Calculated properties

Calculations on O8Si3Sn (P2) with GGA-PBEsol yield a crystal density of 5.254 g/cm³, a mean distance to the closest neighbouring atom of 1.785 Å, a cell length a of 4.271 Å, a b of 5.213 Å, a lattice parameter c of 4.701 Å and a β (conventional cell) of 92.12 degrees.

With r2SCAN+D3(BJ), we obtain for Hf2SSe4TeZr (Cm) a crystal density of 6.572 g/cm³, a mean distance to the closest neighbouring atom of 2.642 Å, a cell length a of 19.61 Å, a b of 3.772 Å, a lattice parameter c of 6.313 Å and a β (conventional cell) of 90.74 degrees.

Calculations on Ba2Sr2HfZr3O12 (P4mm) with GGA-PBEsol yield a crystal density of 6.349 g/cm³, a mean distance to the closest neighbouring atom of 2.236 Å, a cell length a of 5.871 Å, a lattice parameter c of 8.302 Å, an average distance from Hf to its 6 nearest neighbors of 2.069 Å and an average distance from Zr to its 6 nearest neighbors of 2.078 Å.

Calculations on Cd4SSe2Te (P-42m) with GGA-PBEsol yield a crystal density of 5.590 g/cm³, a mean distance to the closest neighbouring atom of 2.599 Å, a cell length a of 6.107 Å, a lattice parameter c of 6.111 Å, an average distance from Se to its 4 nearest neighbors of 2.641 Å and an average distance from Te to its 4 nearest neighbors of 2.755 Å.

With GGA-PBEsol, we obtain for Al4MgO8Zn (F-43m) a crystal density of 4.038 g/cm³, a mean distance to the closest neighbouring atom of 1.928 Å, a cell length a of 8.121 Å, an average distance from Zn to its 4 nearest neighbors of 1.951 Å and an average distance from Mg to its 4 nearest neighbors of 1.947 Å.

Calculations on AlHf2O2RbS4 (Cmmm) with GGA-PBE yield a crystal density of 5.000 g/cm³, a mean distance to the closest neighbouring atom of 2.262 Å, a cell length a of 8.118 Å, a b of 10.16 Å, a lattice parameter c of 5.069 Å and an average O nearest-neighbor distance of 1.869 Å.

With GGA-PBEsol, we obtain for CdMg (Amm2) a crystal density of 5.516 g/cm³, a mean distance to the closest neighbouring atom of 3.023 Å, a cell length a of 5.084 Å, a b of 9.206 Å, a lattice parameter c of 5.276 Å and an average distance from Cd to its 12 nearest neighbors of 3.074 Å.

With GGA-PBE, we obtain for AlAsGaIn3Sb4 (Cm) a crystal density of 5.159 g/cm³, a mean distance to the closest neighbouring atom of 2.687 Å, a cell length a of 14.97 Å, a b of 4.507 Å, a lattice parameter c of 11.04 Å and a β (conventional cell) of 119.9 degrees.

With r²SCAN, we obtain for Mg3S2Se2Zn (Cm) a crystal density of 3.180 g/cm³, a mean distance to the closest neighbouring atom of 2.433 Å, a cell length a of 14.96 Å, a b of 4.046 Å, a lattice parameter c of 7.038 Å and a β (conventional cell) of 117.9 degrees.

With GGA-PBEsol, we obtain for Al3Ga2InN6 (Cm) a crystal density of 5.033 g/cm³, a mean distance to the closest neighbouring atom of 1.916 Å, a cell length a of 16.61 Å, a b of 3.192 Å, a lattice parameter c of 5.532 Å and a β (conventional cell) of 109.4 degrees.

With GGA-PBEsol, we obtain for CeLa3 (Pm-3m) a crystal density of 7.476 g/cm³, a mean distance to the closest neighbouring atom of 3.523 Å, an average distance from Ce to its 12 nearest neighbors of 3.523 Å and an average distance from La to its 12 nearest neighbors of 3.523 Å.

With GGA-PBE, we obtain for AsC4La4P3Zn8 (I4mm) a crystal density of 5.731 g/cm³, a mean distance to the closest neighbouring atom of 2.291 Å, a cell length a of 7.986 Å, a lattice parameter c of 11.76 Å, an average distance from P to its 8 nearest neighbors of 2.855 Å and an average distance from As to its 8 nearest neighbors of 2.899 Å.

Calculations on LiMg7 (Im-3m) with GGA-PBEsol yield a crystal density of 1.679 g/cm³, a mean distance to the closest neighbouring atom of 3.052 Å, a cell length a of 7.049 Å, an average distance from Li to its 8 nearest neighbors of 3.052 Å and an average distance from Mg to its 8 nearest neighbors of 3.052 Å.

With GGA-PBEsol, we obtain for GeO8Ti3 (C2/m) a crystal density of 4.698 g/cm³, a mean distance to the closest neighbouring atom of 1.917 Å, a cell length a of 9.101 Å, a b of 5.873 Å, a lattice parameter c of 4.553 Å and a β (conventional cell) of 90.14 degrees.

With GGA-PBE, we obtain for HfN6Ta3Ti2 (Pmm2) a crystal density of 11.78 g/cm³, a mean distance to the closest neighbouring atom of 2.174 Å, a cell length a of 3.103 Å, a b of 4.378 Å, a lattice parameter c of 9.351 Å and an average distance from Ta to its 6 nearest neighbors of 2.206 Å.

With GGA-PBEsol, we obtain for Ge4Hf4ScSi4Zr3 (Cm) a crystal density of 8.508 g/cm³, a mean distance to the closest neighbouring atom of 2.613 Å, a cell length a of 10.59 Å, a b of 7.593 Å, a lattice parameter c of 6.971 Å and a β (conventional cell) of 90.09 degrees.

With GGA-PBE, we obtain for BaSrHf2O6 (Cmmm) a crystal density of 7.755 g/cm³, a mean distance to the closest neighbouring atom of 2.231 Å, a cell length a of 8.299 Å, a b of 8.345 Å, a lattice parameter c of 4.192 Å and an average distance from Hf to its 6 nearest neighbors of 2.096 Å.

Calculations on Al3NiRu2 (P-3m1) with GGA-PBE yield a crystal density of 7.256 g/cm³, a mean distance to the closest neighbouring atom of 2.541 Å, a cell length a of 4.200 Å, a lattice parameter c of 5.119 Å, an average distance from Ru to its 8 nearest neighbors of 2.567 Å and an average distance from Ni to its 8 nearest neighbors of 2.571 Å.

Calculations on CoGe5Ni2Si (Imm2) with GGA-PBE yield a crystal density of 6.886 g/cm³, a mean distance to the closest neighbouring atom of 2.425 Å, a cell length a of 4.010 Å, a b of 12.01 Å, a lattice parameter c of 5.682 Å and an average distance from Si to its 4 nearest neighbors of 2.414 Å.

Calculations on Ag2GeLa6S14Si (P3) with r²SCAN yield a crystal density of 4.766 g/cm³, a mean distance to the closest neighbouring atom of 2.450 Å, a cell length a of 10.49 Å, a lattice parameter c of 5.845 Å, an average distance from Si to its 4 nearest neighbors of 2.131 Å and an average distance from Ge to its 4 nearest neighbors of 2.218 Å.

With GGA-PBE, we obtain for Ga2InP3 (Cmc21) a crystal density of 4.263 g/cm³, a mean distance to the closest neighbouring atom of 2.415 Å, a cell length a of 11.96 Å, a b of 6.907 Å, a lattice parameter c of 6.550 Å and an average distance from Ga to its 4 nearest neighbors of 2.389 Å.

Calculations on zircon-type LuO4V (I41/amd) with GGA-PBEsol yield a crystal density of 6.351 g/cm³, a mean distance to the closest neighbouring atom of 1.794 Å, a cell length a of 7.006 Å, a lattice parameter c of 6.176 Å and an average distance from V to its 4 nearest neighbors of 1.706 Å. Measurements on it find a density of 6.23 g/cm³ (zircon type) and a = 7, c = 6.21 Å (ZrSiO4 type).

With GGA-PBEsol, we obtain for Al6As3P2Sb (Cm) a crystal density of 3.435 g/cm³, a mean distance to the closest neighbouring atom of 2.424 Å, a cell length a of 6.962 Å, a b of 12.07 Å, a lattice parameter c of 6.957 Å and a β (conventional cell) of 109.4 degrees.

Calculations on AlGa2O6Ti (R3) with GGA-PBEsol yield a crystal density of 5.315 g/cm³, a mean distance to the closest neighbouring atom of 1.917 Å, a cell length a of 4.991 Å, a lattice parameter c of 13.48 Å, an average distance from Al to its 6 nearest neighbors of 1.925 Å and an average distance from Ga to its 6 nearest neighbors of 2.025 Å.

Calculations on AgAu3Cd4Sb4 (P-43m) with GGA-PBE yield a crystal density of 9.117 g/cm³, a mean distance to the closest neighbouring atom of 2.887 Å, a cell length a of 6.678 Å, an average distance from Au to its 8 nearest neighbors of 2.891 Å and an average distance from Ag to its 8 nearest neighbors of 2.893 Å.

Calculations on AsGaIn5Sb5 (Cm) with r²SCAN yield a crystal density of 5.564 g/cm³, a mean distance to the closest neighbouring atom of 2.734 Å, a cell length a of 19.71 Å, a b of 4.539 Å, a lattice parameter c of 9.106 Å and a β (conventional cell) of 103.4 degrees.

Calculations on ClI2Na3 (C2/c) with GGA-PBEsol yield a crystal density of 3.390 g/cm³, a mean distance to the closest neighbouring atom of 2.967 Å, a cell length a of 7.575 Å, a b of 13.09 Å, a lattice parameter c of 7.496 Å and a β (conventional cell) of 109.2 degrees.

Calculations on GeNi2Pt2Si3 (Pm) with GGA-PBE yield a crystal density of 9.659 g/cm³, a mean distance to the closest neighbouring atom of 2.378 Å, a cell length a of 5.434 Å, a b of 3.559 Å, a lattice parameter c of 5.907 Å and a β (conventional cell) of 90.21 degrees.

With GGA-PBEsol, we obtain for Co2NiRuSi8 (I4/mmm) a crystal density of 5.247 g/cm³, a mean distance to the closest neighbouring atom of 2.323 Å, a cell length a of 5.370 Å, a lattice parameter c of 11.03 Å, an average distance from Ni to its 8 nearest neighbors of 2.349 Å and an average distance from Ru to its 8 nearest neighbors of 2.417 Å.

Calculations on Al2GaS2Te2 (Pm) with GGA-PBE yield a crystal density of 3.932 g/cm³, a mean distance to the closest neighbouring atom of 2.448 Å, a cell length a of 6.964 Å, a b of 3.910 Å, a lattice parameter c of 13.87 Å and a β (conventional cell) of 97.86 degrees.

With LDA, we obtain for NbO8W3 (C222) a crystal density of 9.989 g/cm³, a mean distance to the closest neighbouring atom of 1.969 Å, a cell length a of 5.585 Å, a b of 8.231 Å, a lattice parameter c of 5.587 Å and an average distance from Nb to its 6 nearest neighbors of 2.034 Å.

With PBE+D3(BJ), we obtain for AlGa9In2Se12 (P31m) a crystal density of 4.967 g/cm³, a mean distance to the closest neighbouring atom of 2.476 Å, a cell length a of 6.596 Å, a lattice parameter c of 16.25 Å, an average distance from In to its 4 nearest neighbors of 2.625 Å and an average distance from Al to its 4 nearest neighbors of 2.445 Å.